ordered Cd0.5Zn0.5Te in P-4m2 | r2SCAN+rVV10 | theoretical bandgap 1.4 eV